Q: What does DFT (PBE) give for a Pb3Sr2(100) slab (space group P4/mbm) (t_film = 12.6 Å)?
A: The surface energy per unit area is 0.47 J m⁻².

Task: estimate the DFT (PBE) result for an Ag-on-Li substitution (Ag_Li) in lithium borocarbide (LiBC) (space group P6_3/mmc) (1/18 substitution).
Answer: energy of substitution 2.93 eV

Task: estimate the r2SCAN meta-GGA result for Li15ZnSi8 (space group R3m).
Answer: density of electronic states g(E) within roughly 0.4 eV on either side of the Fermi level 0.189 states/eV per atom

Q: What does PET-OMAD-S (machine-learned potential) give for the (11-20) surface of CdZnSeTe (space group R3m) (4.3 Å film)?
A: The surface energy per unit area is 0.27 J m⁻².

Task: estimate the HSE06 hybrid DFT result for a vanadium-on-Mo substitution in MoSe4W (space group C2/m) (1/4 substitution) (remark: doubtful).
Answer: M_tot per cell 0.500 μ_B and maximum atom-resolved spin moment 0.646 μ_B

Q: What does rVV10 give for As substituting for Te (site 3 of 3) in Hf2SeTe3 (space group P3m1) (1 in 12)?
A: The density of electronic states g(E) within roughly 0.4 eV on either side of the Fermi level is 0.367 states/eV per atom.

Task: estimate the DFT (PBE) result for a neutral Nb vacancy in a sheet of NbSe2 (36-atom cell, Se-rich) (remark: doubtful: it includes the strain energy of another functional's geometry).
Answer: E_f 2.11 eV

Task: estimate the r2SCAN meta-GGA result for a Ni-on-Cu substitution (Ni_Cu) in lautite (AsCuS) (space group Pnma) (1/8 substitution).
Answer: energy of substitution 0.17 eV